First-principles data

crystal, case, theory, remark, net spin on all the Ca atoms [electrons], net spin on all the Hf atoms [electrons], net spin on all the O atoms [electrons], net spin on all the Ta atoms [electrons]
monoclinic HfO2, "calcium-tantalum pair (CaHf–TaHf), defect charge 0, electron spin 1/2, point symmetry ~C1", DD-PBE0 on HSE06 geometries, this charge is never the stable one, 0.01, -0.03, 1.01, 0.00